First-principles data

CMo2Si (P-6m2, no. 187), (11-20) slab, 8.9 Å thick
functional: HSE06 hybrid DFT
remark: doubtful: it includes the strain energy of another functional's geometry
surface energy: 2.61 J m⁻²

AgZnInTe3 (Cm), (010) surface, 6.7 Å film
functional: PET-OMat-S (machine-learned potential)
surface energy: 0.23 J m⁻²

MgPb2S5Sn2 (R3m, no. 160), (11-20) slab, 6.0 Å thick
functional: MACE-MPA-0 (machine-learned potential)
surface energy: 0.36 J m⁻²

GeSSc2 (R-3m, no. 166), (10-10) slab, 5.4 Å thick
functional: HSE06 hybrid DFT
remark: doubtful: it includes the strain energy of another functional's geometry
surface energy: 1.60 J m⁻²

Mg2Cd3Se2Te3 (I-4m2), (100) surface, 8.9 Å film
functional: PET-OMat-S+D3(BJ) (machine-learned potential)
surface energy: 0.43 J m⁻²

Pt3Ti (I4/mmm, no. 139), (100) slab, 3.9 Å thick
functional: r2SCAN meta-GGA
surface energy: 2.33 J m⁻²

CTiV (I-4m2, no. 119), (100) slab, 4.1 Å thick
functional: HSE06 hybrid DFT
remark: doubtful: it includes the strain energy of another functional's geometry
surface energy: 2.05 J m⁻²

La3P2 (R-3m, no. 166), (11-20) slab, 6.2 Å thick
functional: r2SCAN+SOC
remark: doubtful: it includes the strain energy of another functional's geometry
surface energy: 1.00 J m⁻²

CaZnPtGe2 (I-4m2), (100) surface, 4.2 Å film
functional: HSE06 hybrid DFT
remark: doubtful: it includes the strain energy of another functional's geometry
surface energy: 0.83 J m⁻²

aluminum (R-3m, no. 166), (10-10) slab, 10.7 Å thick
functional: DFT (PBEsol)
surface energy: 1.06 J m⁻²
observed: Al (Fm-3m): mean surface energy = 1.14 J/m² (in ultra high vacuum or helium)

Cu2InPd2Sn (I4mm, no. 107), (100) slab, 5.6 Å thick
functional: r2SCAN meta-GGA
surface energy: 1.11 J m⁻²

PbTe3 (P4/nmm, no. 129), (100) slab, 13.4 Å thick
functional: HSE06 hybrid DFT
remark: doubtful: it includes the strain energy of another functional's geometry
surface energy: 0.03 J m⁻²

ordered CdS0.2Te0.8 (R3m, no. 160), (11-20) slab, 6.8 Å thick
functional: DFT-LDA
remark: doubtful: it includes the strain energy of another functional's geometry
surface energy: 0.35 J m⁻²

NbMnRuIr (F-43m), (110) surface, 6.5 Å film
functional: TM
remark: doubtful: it includes the strain energy of another functional's geometry
surface energy: 2.75 J m⁻²

Al4Co2Ir (R-3m, no. 166), (0001) slab, 12.9 Å thick
functional: r2SCAN meta-GGA
surface energy: 1.91 J m⁻²

MgPb4Se5 (C2/m), (110) surface, 12.0 Å film
functional: MACE-MPA-0 (machine-learned potential)
surface energy: 0.28 J m⁻²